Computed values

Calculations on N substituting for O near the a-HfO2/a-In3GaZn2O8 interface (6.4 Å into the a-In3GaZn2O8 from interface 1) with r2SCAN meta-GGA (remark: one site in one model; a metastable level in HSE06; the glass itself may hold the carrier; includes a wider rearrangement of the stack; its depth differs with its charge; the same calculation in HSE06 missed its lab check) yield a Fermi level above the amorphous In3GaZn2O8 VBM at which charge states +4 and +3 have equal formation energy of 0.48 eV.

With TASK, we obtain for defect complex of an oxygen vacancy and an added nitrogen atom near the a-Al2O3/a-In3GaZn2O8 heterointerface (6.7 Å into the a-In3GaZn2O8 from interface 2) (remark: one site in one model; the glass itself may hold the carrier; includes a wider rearrangement of the stack; an unsure charge correction; the same calculation in HSE06 missed its lab check) a Fermi level above the amorphous In3GaZn2O8 VBM at which charge states +4 and +2 have equal formation energy of 0.74 eV.